First-principles data

1. NpHCl6 (P-1): r2SCAN+rVV10 shifted to the HSE06 gap threshold energy for direct absorption of 1 per micrometer 3.48 eV, calculated onset energy in excess of the band gap Eg 0.63 eV, threshold energy for direct absorption of 10 per micrometer 3.61 eV, coefficient of direct absorption for 589 nm light 0.00 per μm, theoretical maximum power conversion efficiency of a 0.5 μm thick solar cell from direct absorption 2.3 %
2. Gd3YV4O16 (C222): r2SCAN shifted to the HSE06 gap threshold energy for direct absorption of 1 per micrometer 4.80 eV, calculated onset energy in excess of the band gap Eg 0.30 eV, threshold energy for direct absorption of 10 per micrometer 5.21 eV, coefficient of direct absorption for 589 nm light 0.00 per μm, theoretical maximum power conversion efficiency of a 0.5 μm thick solar cell from direct absorption 0.0 %
3. C8H8INO4S (P-1): r2SCAN+rVV10 shifted to the HSE06 gap threshold energy for direct absorption of 1 per micrometer 4.50 eV, calculated onset energy in excess of the band gap Eg 0.04 eV, threshold energy for direct absorption of 10 per micrometer 4.58 eV, coefficient of direct absorption for 589 nm light 0.00 per μm, theoretical maximum power conversion efficiency of a 0.5 μm thick solar cell from direct absorption 0.0 %
4. RbNaHfCl6 (P-31c): r2SCAN+rVV10 shifted to the HSE06 gap threshold energy for direct absorption of 1 per micrometer 5.84 eV, calculated onset energy in excess of the band gap Eg 0.03 eV, threshold energy for direct absorption of 10 per micrometer 5.93 eV, coefficient of direct absorption for 589 nm light 0.00 per μm, theoretical maximum power conversion efficiency of a 0.5 μm thick solar cell from direct absorption 0.0 %
5. β-uranyl sulfate: r2SCAN shifted to the HSE06 gap with spin–orbit coupling threshold energy for direct absorption of 1 per micrometer 3.87 eV, calculated onset energy in excess of the band gap Eg 0.07 eV, threshold energy for direct absorption of 10 per micrometer 4.11 eV, coefficient of direct absorption for 589 nm light 0.00 per μm, theoretical maximum power conversion efficiency of a 0.5 μm thick solar cell from direct absorption 0.2 %
6. CsK4Cl5 (Immm): r2SCAN+rVV10 shifted to the HSE06 gap threshold energy for direct absorption of 1 per micrometer 6.43 eV, calculated onset energy in excess of the band gap Eg 0.13 eV, threshold energy for direct absorption of 10 per micrometer 7.20 eV, coefficient of direct absorption for 589 nm light 0.00 per μm, theoretical maximum power conversion efficiency of a 0.5 μm thick solar cell from direct absorption 0.0 %
7. Cs5BiO4F2 (Amm2): r2SCAN+rVV10 shifted to the HSE06 gap threshold energy for direct absorption of 1 per micrometer 3.91 eV, calculated onset energy in excess of the band gap Eg 0.19 eV, threshold energy for direct absorption of 10 per micrometer 4.16 eV, coefficient of direct absorption for 589 nm light 0.00 per μm, theoretical maximum power conversion efficiency of a 0.5 μm thick solar cell from direct absorption 0.2 %
8. Ag2GaCrF8 (Cmmm): r2SCAN+U shifted to the HSE06 gap threshold energy for direct absorption of 1 per micrometer 4.57 eV, calculated onset energy in excess of the band gap Eg 0.51 eV, threshold energy for direct absorption of 10 per micrometer 4.85 eV, coefficient of direct absorption for 589 nm light 0.00 per μm, theoretical maximum power conversion efficiency of a 0.5 μm thick solar cell from direct absorption 0.0 %
9. CsGeSbBr6 (P312): r2SCAN+rVV10 shifted to the HSE06 gap threshold energy for direct absorption of 1 per micrometer 3.63 eV, calculated onset energy in excess of the band gap Eg 0.16 eV, threshold energy for direct absorption of 10 per micrometer 3.76 eV, coefficient of direct absorption for 589 nm light 0.00 per μm, theoretical maximum power conversion efficiency of a 0.5 μm thick solar cell from direct absorption 0.9 %
10. C4H15NO12Si5 (P21): r2SCAN+rVV10 shifted to the HSE06 gap threshold energy for direct absorption of 1 per micrometer 8.24 eV, calculated onset energy in excess of the band gap Eg 0.90 eV, threshold energy for direct absorption of 10 per micrometer 9.18 eV, coefficient of direct absorption for 589 nm light 0.00 per μm, theoretical maximum power conversion efficiency of a 0.5 μm thick solar cell from direct absorption 0.0 %
11. SrLaScO4 (Cmc21): r2SCAN shifted to the HSE06 gap threshold energy for direct absorption of 1 per micrometer 5.72 eV, calculated onset energy in excess of the band gap Eg 0.33 eV, threshold energy for direct absorption of 10 per micrometer 6.07 eV, coefficient of direct absorption for 589 nm light 0.00 per μm, theoretical maximum power conversion efficiency of a 0.5 μm thick solar cell from direct absorption 0.0 %
12. NaScVF6 (P42nm): r2SCAN+U shifted to the HSE06 gap threshold energy for direct absorption of 1 per micrometer 3.85 eV, calculated onset energy in excess of the band gap Eg 0.09 eV, threshold energy for direct absorption of 10 per micrometer 4.00 eV, coefficient of direct absorption for 589 nm light 0.00 per μm, theoretical maximum power conversion efficiency of a 0.5 μm thick solar cell from direct absorption 0.2 %
13. C12H11NO2S2 (P-1): r2SCAN+rVV10 shifted to the HSE06 gap threshold energy for direct absorption of 1 per micrometer 3.60 eV, calculated onset energy in excess of the band gap Eg 0.06 eV, threshold energy for direct absorption of 10 per micrometer 3.65 eV, coefficient of direct absorption for 589 nm light 0.00 per μm, theoretical maximum power conversion efficiency of a 0.5 μm thick solar cell from direct absorption 0.9 %
14. silver isocyanate (P21/m): r2SCAN+rVV10 shifted to the HSE06 gap threshold energy for direct absorption of 1 per micrometer 5.16 eV, calculated onset energy in excess of the band gap Eg 0.71 eV, threshold energy for direct absorption of 10 per micrometer 5.49 eV, coefficient of direct absorption for 589 nm light 0.00 per μm, theoretical maximum power conversion efficiency of a 0.5 μm thick solar cell from direct absorption 0.0 %
15. K2MgBr2Cl2 (I4/mmm): r2SCAN+rVV10 shifted to the HSE06 gap threshold energy for direct absorption of 1 per micrometer 5.87 eV, calculated onset energy in excess of the band gap Eg 0.13 eV, threshold energy for direct absorption of 10 per micrometer 6.77 eV, coefficient of direct absorption for 589 nm light 0.00 per μm, theoretical maximum power conversion efficiency of a 0.5 μm thick solar cell from direct absorption 0.0 %
16. SrHf4(PO4)6 (R-3): r2SCAN shifted to the HSE06 gap threshold energy for direct absorption of 1 per micrometer 7.09 eV, calculated onset energy in excess of the band gap Eg 0.03 eV, threshold energy for direct absorption of 10 per micrometer 7.33 eV, coefficient of direct absorption for 589 nm light 0.00 per μm, theoretical maximum power conversion efficiency of a 0.5 μm thick solar cell from direct absorption 0.0 %
17. zinc metasilicate ilmenite: r2SCAN shifted to the HSE06 gap threshold energy for direct absorption of 1 per micrometer 6.18 eV, calculated onset energy in excess of the band gap Eg 0.22 eV, threshold energy for direct absorption of 10 per micrometer 7.09 eV, coefficient of direct absorption for 589 nm light 0.00 per μm, theoretical maximum power conversion efficiency of a 0.5 μm thick solar cell from direct absorption 0.0 %
18. C8H6ClI (P1): r2SCAN+rVV10 shifted to the HSE06 gap threshold energy for direct absorption of 1 per micrometer 3.65 eV, calculated onset energy in excess of the band gap Eg 0.06 eV, threshold energy for direct absorption of 10 per micrometer 3.82 eV, coefficient of direct absorption for 589 nm light 0.00 per μm, theoretical maximum power conversion efficiency of a 0.5 μm thick solar cell from direct absorption 0.7 %
19. Na2Mg3Cl8 (R-3m): r2SCAN shifted to the HSE06 gap threshold energy for direct absorption of 1 per micrometer 6.66 eV, calculated onset energy in excess of the band gap Eg 0.08 eV, threshold energy for direct absorption of 10 per micrometer 7.53 eV, coefficient of direct absorption for 589 nm light 0.00 per μm, theoretical maximum power conversion efficiency of a 0.5 μm thick solar cell from direct absorption 0.0 %
20. Rb3Sr2SbO6 (C2/m): r2SCAN shifted to the HSE06 gap threshold energy for direct absorption of 1 per micrometer 4.24 eV, calculated onset energy in excess of the band gap Eg 0.38 eV, threshold energy for direct absorption of 10 per micrometer 5.18 eV, coefficient of direct absorption for 589 nm light 0.00 per μm, theoretical maximum power conversion efficiency of a 0.5 μm thick solar cell from direct absorption 0.0 %
21. Sr2NpO5(OH) (P1): r2SCAN shifted to the HSE06 gap threshold energy for direct absorption of 1 per micrometer 3.14 eV, calculated onset energy in excess of the band gap Eg 0.06 eV, threshold energy for direct absorption of 10 per micrometer 3.87 eV, coefficient of direct absorption for 589 nm light 0.00 per μm, theoretical maximum power conversion efficiency of a 0.5 μm thick solar cell from direct absorption 2.6 %
22. Th2H2TeS2 (R-3m): r2SCAN+rVV10 shifted to the HSE06 gap threshold energy for direct absorption of 1 per micrometer 3.47 eV, calculated onset energy in excess of the band gap Eg 0.06 eV, threshold energy for direct absorption of 10 per micrometer 3.57 eV, coefficient of direct absorption for 589 nm light 0.00 per μm, theoretical maximum power conversion efficiency of a 0.5 μm thick solar cell from direct absorption 1.4 %
23. cesium tetrachlorogallate (Pnma): r2SCAN+rVV10 shifted to the HSE06 gap threshold energy for direct absorption of 1 per micrometer 6.25 eV, calculated onset energy in excess of the band gap Eg 0.11 eV, threshold energy for direct absorption of 10 per micrometer 6.62 eV, coefficient of direct absorption for 589 nm light 0.00 per μm, theoretical maximum power conversion efficiency of a 0.5 μm thick solar cell from direct absorption 0.0 %
24. fergusonite gadolinium tantalate (C2/c): r2SCAN shifted to the HSE06 gap threshold energy for direct absorption of 1 per micrometer 5.98 eV, calculated onset energy in excess of the band gap Eg 0.25 eV, threshold energy for direct absorption of 10 per micrometer 6.17 eV, coefficient of direct absorption for 589 nm light 0.00 per μm, theoretical maximum power conversion efficiency of a 0.5 μm thick solar cell from direct absorption 0.0 %